Simulation summary

adsorbate-free β-Si₃N₄(0001), C atom (in C2H5; bonded to 2 H and C, and to Si of the surface) of reacted C2H6 (split into C2H5 (on Si) and H (on N)), coverage 0.67 per nm² by r2SCAN+rVV10 (remark: the surface is metastable, as it has a lower form; other products may be lower) -> carbon–hydrogen bond length 1.09 angstrom, internuclear distance of the carbon-carbon bond 1.53 angstrom, carbon–silicon bond distance to the surface 1.87 angstrom, vertical distance above the highest heavy atom of the adsorbate-free surface 1.5 angstrom
non-crystalline SiO₂ carrying 4.1 OH per nm² of surface, C atom (in C12H28HfO4; bonded to H, O and 2 C; C-O 1.41 Å, C-C 1.52 Å; one of 3 alike) of reacted Hf(OiPr)4 (split into C9H21HfO3 (on O) and C3H7O (on Si)), coverage 0.34 per nm² by r2SCAN+rVV10 (remark: one small patch, and a learned potential made the glass; the surface is metastable, as it has a lower form; other products may be lower) -> carbon–hydrogen bond length 1.10 angstrom, vertical distance above the highest heavy atom of the adsorbate-free surface 3.4 angstrom
bare anatase TiO2(101), C atom (bonded to H and 2 C; one of 2 alike) of intact adsorbed thiophene, coverage 0.86 per nm² by r2SCAN+rVV10 -> carbon–hydrogen bond length 1.08 angstrom, minimum bond distance r_min(C–C) 1.36 angstrom, C-C bond length (max) 1.43 angstrom, vertical distance above the highest heavy atom of the adsorbate-free surface 2.7 angstrom
hydroxylated α-Al₂O₃(0001) (15.3 bridging OH/nm²), C atom (bonded to 2 H, O and C; C-O 1.41 Å, C-C 1.52 Å; one of 3 alike) of intact adsorbed Ti(OEt)4, coverage 0.73 per nm² by r2SCAN+rVV10 -> carbon–hydrogen bond length 1.10 angstrom, vertical distance above the highest heavy atom of the adsorbate-free surface 3.2 angstrom
hydroxylated monoclinic HfO2(-111), with 2.3 terminal OH and 2.3 bridging OH per nm², C atom (in C8H19HfO3; bonded to 3 H and C; one of 6 alike) of the adsorbed product of the step O-Hf(OtBu)3* + H2O → O-Hf(OH)(OtBu)2* + tBuOH (earlier: Hf(OtBu)4 binds at O-H and loses OtBu as tBuOH), coverage 0.76 per nm² by r2SCAN+rVV10 (remark: the product may have lower forms) -> carbon–hydrogen bond length 1.09 angstrom, internuclear distance of the carbon-carbon bond 1.53 angstrom, vertical distance above the highest heavy atom of the adsorbate-free surface 4.6 angstrom
clean (110) surface of InP, C atom (bonded to 3 H and C; one of 2 alike) of intact adsorbed iPrOH, coverage 0.68 per nm² by r2SCAN+rVV10 -> carbon–hydrogen bond length 1.09 angstrom, internuclear distance of the carbon-carbon bond 1.51 angstrom, vertical distance above the highest heavy atom of the adsorbate-free surface 2.8 angstrom
clean c-TaN(100) with a distorted structure, C atom (bonded to H and 2 C, and to Ta of the surface; C-C 1.52 Å, C-surface Ta 2.27 Å) of intact adsorbed Ru(EtCp)2, coverage 0.65 per nm² by r2SCAN+rVV10 (remark: the thin slab distorts; the surface is metastable, as it has a lower form; a lower magnetic state wasn't used; partly dissociated, with a bond stretched by over 18%; a bond of the surface opens) -> carbon–hydrogen bond length 1.10 angstrom, vertical distance above the highest heavy atom of the adsorbate-free surface 1.6 angstrom
GaN(10-10), with one NH2 on each top Ga and one H on each top N, C atom (in CH5GaN; bonded to 3 H and Ga) of the adsorbed product of the step N-GaMe2* + NH3 → N-GaMe(NH2)* + CH4 (earlier: GaMe3 binds at N-H and loses Me as CH4), coverage 1.01 per nm² by r2SCAN+rVV10 (remark: the product may have lower forms) -> carbon–hydrogen bond length 1.09 angstrom, carbon–gallium bond length 1.98 angstrom, vertical distance above the highest heavy atom of the adsorbate-free surface 1.4 angstrom
OH-terminated m-ZrO₂(1̄11) (4.5 bridging OH nm⁻²), C atom (bonded to H, 2 C and Ru, and to Zr of the surface) of intact adsorbed Ru(EtCp)2, coverage 0.75 per nm² by r2SCAN+rVV10 -> carbon–hydrogen bond length 1.08 angstrom, minimum bond distance r_min(C–C) 1.43 angstrom, C-C bond length (max) 1.44 angstrom, carbon–ruthenium bond length 2.17 angstrom, carbon–zirconium bond distance to the surface 2.89 angstrom, vertical distance above the highest heavy atom of the adsorbate-free surface 1.2 angstrom
clean (100) surface of TiN, C atom (bonded to H and C, and to Ti of the surface; one of 2 alike) of intact adsorbed C2H2, coverage 0.86 per nm² by r2SCAN+rVV10 -> carbon–hydrogen bond length 1.10 angstrom, internuclear distance of the carbon-carbon bond 1.35 angstrom, carbon–titanium bond distance to the surface 2.16 angstrom, vertical distance above the highest heavy atom of the adsorbate-free surface 2.1 angstrom
adsorbate-free Ge(100) with buckled Ge-Ge dimers in a p(2×2) arrangement, C atom (bonded to 2 H, C and S) of intact adsorbed BuSH, coverage 0.78 per nm² by r2SCAN+rVV10 -> carbon–hydrogen bond length 1.09 angstrom, internuclear distance of the carbon-carbon bond 1.52 angstrom, carbon–sulfur bond length 1.82 angstrom, vertical distance above the highest heavy atom of the adsorbate-free surface 1.6 angstrom
hydroxylated rutile SnO2(110), with 4.7 terminal OH and 4.7 bridging OH per nm², C atom (in C2H5Ga; bonded to 3 H and C) of the adsorbed product of the step O-H* + O-GaEt2* → (O)2GaEt* + C2H6 (earlier: GaEt3 binds at O-H and loses Et as C2H6), coverage 0.78 per nm² by r2SCAN+rVV10 (remark: the product may have lower forms) -> carbon–hydrogen bond length 1.09 angstrom, internuclear distance of the carbon-carbon bond 1.53 angstrom, vertical distance above the highest heavy atom of the adsorbate-free surface 2.1 angstrom
bare Pd(111) surface, C atom (in C2H5; bonded to 2 H and C, and to Pd of the surface) of the adsorbed product of the step ZnEt2 → ZnEt* + Et*, coverage 0.95 per nm² by r2SCAN+rVV10 (remark: the product may have lower forms) -> carbon–hydrogen bond length 1.09 angstrom, internuclear distance of the carbon-carbon bond 1.51 angstrom, carbon–palladium bond distance to the surface 2.04 angstrom, vertical distance above the highest heavy atom of the adsorbate-free surface 2.2 angstrom
bare Pt(111) surface, C atom (in CH3; bonded to 3 H, and to Pt of the surface) of the adsorbed product of the step GaMe3 → GaMe2* + Me*, coverage 0.94 per nm² by r2SCAN+rVV10 (remark: the program warned about the relaxation's electronic state; the product may have lower forms) -> carbon–hydrogen bond length 1.09 angstrom, carbon–platinum bond distance to the surface 2.05 angstrom, vertical distance above the highest heavy atom of the adsorbate-free surface 2.3 angstrom
clean (110) surface of In₀.₅Ga₀.₅As, C atom (bonded to 3 H and O) of intact adsorbed MeOH, coverage 0.69 per nm² by r2SCAN+rVV10 (remark: the alloy is an ordered stand-in) -> carbon–hydrogen bond length 1.09 angstrom, carbon–oxygen bond length 1.44 angstrom, vertical distance above the highest heavy atom of the adsorbate-free surface 2.1 angstrom
Si(100)-(2×1):Cl with Cl–Si–Si–Cl dimers, C atom (in C2H2; bonded to H and C, and to Cl of the surface) of reacted C2H2 (turned into C2H2Cl (with Cl from the slab, on Si)), coverage 0.85 per nm² by r2SCAN+rVV10 (remark: other products may be lower) -> carbon–hydrogen bond length 1.08 angstrom, internuclear distance of the carbon-carbon bond 1.33 angstrom, carbon–chlorine bond distance to the surface 1.72 angstrom, vertical distance above the highest heavy atom of the adsorbate-free surface 0.4 angstrom
bare Co(0001), C atom (in CH3; bonded to 3 H, and to 3 Co of the surface) of the adsorbed product of the step GaMe3 → GaMe2* + Me*, coverage 1.19 per nm² by r2SCAN+rVV10 (remark: the product may have lower forms) -> carbon–hydrogen bond length 1.11 angstrom, smallest r(C–Co) to a substrate atom 2.16 angstrom, length of the longest bond from carbon to surface cobalt 2.17 angstrom, vertical distance above the highest heavy atom of the adsorbate-free surface 1.7 angstrom
clean (110) surface of GaAs, C atom (bonded to 2 H, C and Al; one of 2 alike) of intact adsorbed AlEt3, coverage 0.74 per nm² by r2SCAN+rVV10 (remark: partly dissociated, with a bond stretched by over 18%) -> carbon–hydrogen bond length 1.10 angstrom, internuclear distance of the carbon-carbon bond 1.53 angstrom, carbon–aluminum bond length 1.97 angstrom, vertical distance above the highest heavy atom of the adsorbate-free surface 3.1 angstrom
clean (110) surface of NiAl, C atom (bonded to H, 2 C and Mg; one of 5 alike) of adsorbed MgCp2 (with a ligand detached from its metal), coverage 1.08 per nm² by r2SCAN+rVV10 (remark: partly dissociated, with a bond stretched by over 18%) -> carbon–hydrogen bond length 1.08 angstrom, minimum bond distance r_min(C–C) 1.41 angstrom, C-C bond length (max) 1.42 angstrom, carbon–magnesium bond length 2.40 angstrom, vertical distance above the highest heavy atom of the adsorbate-free surface 3.9 angstrom
AlN(0001) with a 3:4 ratio of adsorbed F to top-layer Al, C atom (in C2H6In; bonded to 3 H and In) of reacted InMe3 (split into C2H6In (on Al and F) and CH3 (on Al)), coverage 1.00 per nm² by r2SCAN+rVV10 (remark: the slab has an unscreened polarization field; other products may be lower) -> carbon–hydrogen bond length 1.09 angstrom, carbon–indium bond length 2.10 angstrom, vertical distance above the highest heavy atom of the adsorbate-free surface 2.9 angstrom
hydroxylated (0001) surface of wurtzite ZnO with 5.6 bridging OH groups per nm², C atom (in CH3Zn; bonded to 3 H and Zn) of the adsorbed product of the step O-H* + ZnMe2 → O-ZnMe* + CH4, coverage 0.92 per nm² by r2SCAN+rVV10 (remark: the slab has an unscreened polarization field; the product may have lower forms) -> carbon–hydrogen bond length 1.09 angstrom, carbon–zinc bond length 1.94 angstrom, vertical distance above the highest heavy atom of the adsorbate-free surface 3.4 angstrom
Ru(0001)-(2×2) with 0.25 ML of O in hcp sites, C atom (bonded to 3 H and C) of intact adsorbed HNEtMe, coverage 0.99 per nm² by r2SCAN+rVV10 -> carbon–hydrogen bond length 1.09 angstrom, internuclear distance of the carbon-carbon bond 1.52 angstrom, vertical distance above the highest heavy atom of the adsorbate-free surface 3.1 angstrom
non-crystalline InGaZnO₄ carrying 6.9 OH per nm² of surface, C atom (bonded to 2 H, N and C; one of 4 alike) of intact adsorbed Hf(NEtMe)4, coverage 0.43 per nm² by r2SCAN+rVV10 (remark: one small patch, and a learned potential made the glass; the surface is metastable, as it has a lower form; at best metastable, as a reacted form is lower) -> carbon–hydrogen bond length 1.10 angstrom, carbon–nitrogen bond length 1.48 angstrom, internuclear distance of the carbon-carbon bond 1.52 angstrom, vertical distance above the highest heavy atom of the adsorbate-free surface 1.7 angstrom
bare Si₀.₅Ge₀.₅(100) slab with surface dimers buckled in a p(2 × 2) pattern, C atom (in C8H13Pt; bonded to H and 2 C; C-C 1.37 to 1.42 Å) of reacted Pt(MeCp)Me3 (split into C8H13Pt (on Ge and Si) and CH3 (on Si)), coverage 0.82 per nm² by r2SCAN+rVV10 (remark: one random arrangement of the alloy; other products may be lower) -> carbon–hydrogen bond length 1.08 angstrom, vertical distance above the highest heavy atom of the adsorbate-free surface 3.2 angstrom